Computed values

When a neutral Si vacancy in TbAu2Si2 (space group No. 139) (relative to the pure elements, supercell of 25 atoms) is calculated with DFT-PBEsol, the energy of formation is 1.25 eV.
We ran DFT (r2SCAN) on the (010) surface of SmNbO4 (space group C2/c) (5.5 Å film) and found that its largest local magnetic moment (spin contribution) is 4.909 μ_B.
We ran hybrid DFT (HSE06) on the (11-20) Mg4Rh2SnGe surface (space group No. 187) (6.6 Å slab) (remark: doubtful: it includes the strain energy of another functional's geometry) and found that its E_surf is 1.14 J/m^2.
We ran rVV10 on Bi incorporated on the Si sublattice in CuSiO3 (space group No. 51) (substituted fraction x = 1/6) (remark: not the ground state; doubtful: two programs disagree under rVV10) and found that its cell spin magnetic moment is 5 μ_B.
We ran MACE-MPA-0+D3(BJ) (machine-learned potential) on AgCdGaTe3 (space group Cm) and found that its lowest zone-center optical phonon frequency (negative if imaginary) is 26.60 cm⁻¹.
When PdAgO2 (space group No. 10) is calculated with DFT (r2SCAN), the mean separation ⟨d⟩ between palladium and its 4 closest neighbors is 2.016 angstrom.
When Co11NiZn4C2 (space group No. 107) is calculated with PBEsol+DMFT, the largest long-lived d-shell local moment in the paramagnetic state is 0.943 μ_B, the maximum short-time (τ = 0) d-shell moment is 1.612 μ_B and the mass enhancement m*/m is 2.337.
We ran DFT-PBEsol on a (110) film of MnFe2Ge (about 8 Å thick, with Ru for the outermost Fe) (remark: doubtful: the cells may be in different spin or electronic states, so their differences needn't come from the stated change) and found that its magnetization M is 0.63 μ_B/atom.
When C substituting for N (next to 4 Ga) in Ga3AlN2P2 (space group R3m) (12.5% C) is calculated with DFT (r2SCAN), the density of states N(E) averaged over approximately EF ± 0.4 eV is 0.099 states/eV per atom.
When S substituting for O in zircon-type ScVO4 (space group I41/amd) (1 in 24) is calculated with DFT (r2SCAN), the substitution energy E_sub is 4.10 eV.
We ran r2SCAN+SOC on the (001) surface of MgIn8 (space group I4/mmm) (7.3 Å film) and found that its E_vac − EF is 4.08 eV.
We ran GAM on the (11-20) surface of CoPd3 (space group R-3m) (6.7 Å film) and found that its E_surf is 1.39 J/m^2.
When a (010) film of TiRu3Al2 (about 13 Å thick ({110} on the underlying cubic axes), with Ga for the outermost Al) is calculated with WC, the theoretical bandgap is 0.00 eV.
When a neutral Pd vacancy in V6PdAl (space group No. 200) (32-site supercell) is calculated with DFT-PBEsol, the density of states N(E) averaged over approximately EF ± 0.4 eV is 1.355 states/eV per atom.
When the (100) surface of KAg2PSe4 (space group I-42m) (13.7 Å film) is calculated with hybrid DFT (HSE06), the ⟨dNN⟩ is 2.461 angstrom, the film thickness t from the outermost nuclear positions is 13.22 angstrom and the separation of the closest pair of atoms is 2.195 angstrom.
When the (101) surface of CaCoSb2 (space group P4/nmm) (7.8 Å film) is calculated with DFT-PBEsol, the theoretical bandgap is 0.00 eV.
When Cl incorporated on the Br sublattice in YbOBr (space group No. 129) (substituted fraction x = 1/8) is calculated with r2SCAN+D3(BJ), the theoretical widest DOS gap near the Fermi level EF is 4.690 eV.
When Sn incorporated on the Pt sublattice in PtTe (space group No. 166) (substituted fraction x = 1/14) is calculated with r2SCAN+D3(BJ), the substitution energy E_sub is 0.86 eV.
When the (110) surface of NiAu4Cu5 (space group P4/mmm) (4.1 Å film) is calculated with hybrid DFT (HSE06) (remark: doubtful), the E_vac − EF is 4.96 eV.
We ran hybrid DFT (HSE06) on Rb2NaIrCl6 (space group No. 164) and found that its heat of formation is -1.55 eV atom⁻¹.
When the (10-10) Sc6Sn2Si surface (space group No. 189) (6.6 Å slab) is calculated with hybrid DFT (HSE06) (remark: doubtful: it includes the strain energy of another functional's geometry), the E_surf is 1.38 J/m^2.
When the (110) Sr2SnS3 surface (space group No. 15) (10.8 Å slab) is calculated with hybrid DFT (HSE06), the ionization potential (IP) is 4.39 eV.
We ran DFT (r2SCAN) on Ta3B2As (space group P63/mmc) and found that its density of states N(E) averaged over approximately EF ± 0.4 eV is 0.199 states/eV per atom.
When the (100) Y4CoAg surface (space group No. 15) (4.1 Å slab) is calculated with DFT (r2SCAN) (remark: doubtful: it includes the strain energy of another functional's geometry), the E_surf is 1.33 J/m^2.